Calculated properties

4H-SiC [#186], complex formed by a carbon vacancy defect and an oxygen-for-carbon substitution, in its lowest form at each charge | r2SCAN (remark: not checked against measurements) | (2+/1+) defect level above the top of the valence band: 0.92 eV | pressure derivative of the (+2/+1) level position above the valence-band maximum: -5 meV/GPa | ∂(E_CBM − ε(+2/+1))/∂P: 7 meV/GPa
baddeleyite-type HfO₂, palladium-for-hafnium substitution | G0W0 from r2SCAN + r2SCAN relaxation energies (remark: less sure for a partly filled d or f shell; an unsure finite-size correction; the host's gap may be too narrow; not converged with the cell's size; not checked against measurements) | (3−/4−) defect level above the top of the valence band: 5.14 eV
NH_S in free-standing monolayer 1T-HfS₂ | dielectric-dependent range-separated hybrid r2SCAN (remark: the defect holds the carrier little better than the perfect sheet does; such values missed their lab check) | (2+/0) defect level above the top of the valence band: 0.03 eV | (2+/0) defect level below the bottom of the conduction band: 3.03 eV | charge-state transition energy E(+2/0) on the absolute vacuum scale: -7.47 eV
substitutional Nb on the Se site in freestanding 2H-WSe₂ monolayer | r2SCAN+rVV10+SOC (remark: such values missed their lab check) | (1+/0) defect level above the top of the valence band: 0.40 eV | (1+/0) defect level below the bottom of the conduction band: 1.01 eV | charge-state transition energy E(+1/0) on the absolute vacuum scale: -4.69 eV | (0/1−) defect level above the top of the valence band: 1.55 eV | (0/1−) defect level below the bottom of the conduction band: -0.14 eV | charge-state transition energy E(0/-1) on the absolute vacuum scale: -3.54 eV
Fe adatom on free-standing monolayer 2H-MoS₂ | rev-vdW-DF2 (remark: such values missed their lab check) | (2+/1+) defect level above the top of the valence band: -0.84 eV | (2+/1+) defect level below the bottom of the conduction band: 2.57 eV | charge-state transition energy E(+2/+1) on the absolute vacuum scale: -7.00 eV | (1+/0) defect level above the top of the valence band: 0.62 eV | (1+/0) defect level below the bottom of the conduction band: 1.11 eV | charge-state transition energy E(+1/0) on the absolute vacuum scale: -5.54 eV
isolated titanium adatom on an unsupported phosphorene monolayer | rev-vdW-DF2 (remark: the same atoms are lower as another defect; such values missed their lab check) | (1+/0) defect level above the top of the valence band: 0.00 eV | (1+/0) defect level below the bottom of the conduction band: 0.78 eV | charge-state transition energy E(+1/0) on the absolute vacuum scale: -5.16 eV
substitutional defect C_Cl in an unsupported BiOCl sheet one monolayer thick | HSE06 (remark: one charge is never the lowest in HSE06 (negative U); such values missed their lab check) | (1−/2−) defect level above the top of the valence band: 2.50 eV | (1−/2−) defect level below the bottom of the conduction band: 1.26 eV | charge-state transition energy E(-1/-2) on the absolute vacuum scale: -5.67 eV
added Al atom in a-MgAl₂O₄, mean over cells' lowest sites | r2SCAN+rVV10 on r2SCAN geometries (remark: not checked against measurements; a learned potential made the glass; an electronic state is unsure) | (1+/0) defect level above the top of the valence band: 4.06 eV
substitutional In on the Sn site in a freestanding puckered SnS monolayer | HSE06 (remark: such values missed their lab check) | (1+/1−) defect level above the top of the valence band: 1.07 eV | (1+/1−) defect level below the bottom of the conduction band: 1.16 eV | charge-state transition energy E(+1/-1) on the absolute vacuum scale: -4.14 eV
monoclinic ordered Ga₀.₁₂₅Al₀.₈₇₅N [#8], molybdenum-for-gallium substitution, an ordered alloy | DD-RSH-CAM (remark: less sure for a partly filled d or f shell) | (3+/2+) defect level above the top of the valence band: 1.37 eV | (3+/2+) defect level below the bottom of the conduction band: 4.62 eV | (2+/1+) defect level above the top of the valence band: 1.93 eV | (2+/1+) defect level below the bottom of the conduction band: 4.06 eV | (1+/0) defect level above the top of the valence band: 4.25 eV | (1+/0) defect level below the bottom of the conduction band: 1.74 eV
beta-Ga₂O₃, carbon interstitial, net spin 1 μB at charge +1 and 0 μB at charge 0, in a metastable form at charge +1 | HISS (remark: one charge is never the lowest (negative U); this method missed its lab check) | (1+/0) defect level above the top of the valence band: 3.42 eV | (1+/0) defect level below the bottom of the conduction band: 1.97 eV
vacancy of Se beside a vacancy of Se in free-standing monolayer PdSe2 (pentagonal) | r2SCAN+rVV10 (remark: such values missed their lab check) | (1−/2−) defect level above the top of the valence band: 2.23 eV | (1−/2−) defect level below the bottom of the conduction band: -0.62 eV | charge-state transition energy E(-1/-2) on the absolute vacuum scale: -3.38 eV
fluorite CaF₂, nitrogen interstitial | HSE06 (remark: a lower state may be missing; the host's gap may be too narrow; this method missed its lab check) | (1+/0) defect level above the top of the valence band: 3.83 eV | (1+/0) defect level below the bottom of the conduction band: 5.61 eV | (0/1−) defect level above the top of the valence band: 4.95 eV | (0/1−) defect level below the bottom of the conduction band: 4.49 eV | (1−/2−) defect level above the top of the valence band: 6.25 eV | (1−/2−) defect level below the bottom of the conduction band: 3.20 eV
alpha-Al2O3 [R-3c], Cd on Al's site, net spin 2 μB at charge +1 and 1 μB at charge 0 | HSE06 | (1+/0) defect level above the top of the valence band: 0.95 eV | (1+/0) defect level below the bottom of the conduction band: 7.16 eV
sinoite (Si₂ON₂), cerium-for-silicon substitution | r2SCAN with HSE06 band edges (remark: less sure for a partly filled d or f shell; a charge may not be stable; the host's gap may be too narrow; not checked against measurements) | (1−/2−) defect level above the top of the valence band: 6.14 eV | (1−/2−) defect level below the bottom of the conduction band: 0.47 eV
diamond cubic Si [Fd-3m], C on Si's site next to a vacancy of Si, net spin 1 μB at charge -1 and 0 μB at charge -2 | HISS (remark: the spin is unsure; this method missed its lab check) | (1−/2−) defect level above the top of the valence band: 1.38 eV | (1−/2−) defect level below the bottom of the conduction band: 0.04 eV
monoclinic ZrO₂, nitrogen-for-oxygen substitution, on the 4e site with 3 Zr + 1 O neighbours at a mean 2.21 Å | r2SCAN with HSE06 band edges (remark: the host's gap may be too narrow; this method missed its lab check) | (2+/0) defect level above the top of the valence band: 1.75 eV | (2+/0) defect level below the bottom of the conduction band: 3.46 eV | (0/1−) defect level above the top of the valence band: 2.04 eV | (0/1−) defect level below the bottom of the conduction band: 3.16 eV
zinc-blende InAs, iodine-for-arsenic substitution | r2SCAN+rVV10 with HSE06 band edges + a hydrogenic model with r2SCAN's band mass (remark: spin-orbit coupling matters here, and is left out; this method missed its lab check) | (2+/1+) defect level above the top of the valence band: 0.41 eV | (2+/1+) defect level below the bottom of the conduction band: 0.01 eV | (1+/0) defect level above the top of the valence band: 0.42 eV | (1+/0) defect level below the bottom of the conduction band: 0.00 eV
an extra Y atom in hydrogenated amorphous silicon nitride (SiN:H) with 20% H, mean over cells' lowest sites | r2SCAN+rVV10 on r2SCAN geometries (remark: not checked against measurements; the glass is a bond-switching model) | (3+/1+) defect level above the top of the valence band: 1.01 eV
rhombohedral ZnInGaO₄ [#160], hydrogen-for-oxygen substitution, on the 3a site with 1 Ga + 3 Zn neighbours at a mean 1.98 Å | DD-RSH-CAM + a hydrogenic model with r2SCAN's band mass (remark: the host's gap may be too wide; this method missed its lab check) | (1+/0) defect level above the top of the valence band: 4.44 eV | (1+/0) defect level below the bottom of the conduction band: 0.03 eV
beta-Si₃N₄, complex formed by the hydrogen interstitial and a phosphorus-for-silicon substitution, net spin 0 μB at charge +2 and 1 μB at charge +1, in a metastable form at charge +1 | HSE06 (remark: one charge is never the lowest (negative U); the pair isn't bound at some charges) | (2+/1+) defect level above the top of the valence band: 4.16 eV | (2+/1+) defect level below the bottom of the conduction band: 1.61 eV
CuAu-I Ga₀.₅Al₀.₅As, ruthenium-for-gallium substitution, an ordered alloy | G0W0 from r2SCAN + r2SCAN relaxation energies (remark: less sure for a partly filled d or f shell; not converged with the cell's size; not checked against measurements) | (1+/0) defect level above the top of the valence band: 0.96 eV
monoclinic Al₇BN₈ [#8], indium-for-aluminum substitution, an ordered alloy, on the 4b site with 4 N neighbours at a mean 1.90 Å | HSE06 (remark: the host's gap may be too narrow) | (2+/0) defect level above the top of the valence band: 0.36 eV | (2+/0) defect level below the bottom of the conduction band: 4.70 eV
As substitutional at the Se site of freestanding single-layer 1T-ZrSe₂ | dielectric-dependent range-separated hybrid r2SCAN (remark: depends on the cell's size; one charge is never the lowest in HSE06 (negative U); such values missed their lab check) | (1+/0) defect level above the top of the valence band: 0.54 eV | (1+/0) defect level below the bottom of the conduction band: 1.29 eV | charge-state transition energy E(+1/0) on the absolute vacuum scale: -5.96 eV